Ba2O5V2 (P4/mmm) | r2SCAN | unit cell dimension a: 3.887 angstrom | lattice constant c: 8.124 angstrom | density ρ: 6.177 g/cc | average nearest-neighbor distance: 2.121 angstrom
As2Ba2Hg (Cmc21) | GW (G0W0@r²SCAN) | calculated Eg: 0.56 eV
Rb2SiH6 (Fm-3m), -3% biaxial strain in the (111) plane | r2SCAN | calculated lowest direct bandgap: 3.075 eV
Zr4Nb5 (P-3m1) | PET-MAD-S 1.6 (machine-learned potential) (remark: doubtful: it relaxed to a cell whose proportions differ from the given one's by over 8%; without LO-TO splitting) | highest-frequency Γ mode without LO–TO splitting: 166 cm^-1
MoNiV2 (P4/mmm), pressure: 1.5 GPa | r2SCAN (remark: doubtful) | average vF: 2.422 10⁵ m/s
Ga2Mg3O6 (R3m) | evGW@r²SCAN | calculated Eg: 5.26 eV
ZrTi3O8 (Pm), +1.2% uniaxial strain along [010] | r2SCAN | volume per atom: 12.2 Å^3/atom
dinitrogen oxide (Pnma) | r²SCAN+D3(BJ) | calculated Eg: 6.24 eV